First-principles data

Task: estimate the PBE+U result for monoclinic SrCr2SiO6 (space group Cc).
Answer: heat of formation -2.7 eV atom⁻¹

Q: What does PBEsol give for orthorhombic Ge7C (space group Amm2)?
A: The average volume per atom is 21 Å³/atom.